| Crystal | Space group | Functional | Bulk modulus K [GPa] |
|---|---|---|---|
| BaSb$_{3}$ | C2/m | r2SCAN+rVV10 | 32 |
| Sr$_{2}$ZnBiAs | Cmc2$_{1}$ | r2SCAN+rVV10 | 38 |
| ScTiTaO6 | P42nm | r²SCAN | 209 |
| KLiCdS$_{2}$ | P3m1 | r²SCAN | 37 |
| GdRh2Si2 | I4/mmm | r²SCAN | 162 |
| ScZnGaAl | Pmmm | r²SCAN | 91 |
| PbScInBr$_{6}$ | P312 | r2SCAN+rVV10 | 19 |
| Ba$_{2}$LaReO$_{6}$ | Fm$\bar{3}$m | r²SCAN | 138 |
| Sr$_{4}$Pt$_{3}$Ag | Pmm2 | r²SCAN | 50 |
| SrLa$_{2}$Si$_{6}$ | P6/mmm | r²SCAN | 72 |
| CrTa2Se6 | C2/m | r2SCAN+rVV10 | 37 |
| Sr$_{3}$Ag$_{2}$Al$_{7}$ | R$\bar{3}$m | r²SCAN | 62 |
| GaHCl$_{2}$ | C2/c | r2SCAN+rVV10 | 9 |
| NdIrGe$_{2}$ | Immm | r²SCAN | 127 |
| Y$_{2}$V$_{2}$O$_{7}$ | Fd$\bar{3}$m | r2SCAN+U | 211 |
| LaGaOS$_{2}$ | Pca2$_{1}$ | r²SCAN | 61 |
| In9GaSn2 | Pmmm | r²SCAN | 44 |
| simple cubic Po | - | r2SCAN+rVV10 | 53 |
| Sm$_{2}$As$_{4}$O$_{9}$ | P$\bar{1}$ | r²SCAN | 38 |
| MnRuSn$_{4}$ | I422 | r²SCAN | 96 |
| LaPd$_{2}$Al$_{8}$ | C2/m | r²SCAN | 102 |
| NaLiB2N2H10 | P-1 | r²SCAN | 16 |
| MgIn$_{8}$ | I4/mmm | r²SCAN | 44 |
| gamma2-Cr$_{5}$Al$_{8}$ | - | r²SCAN | 92 |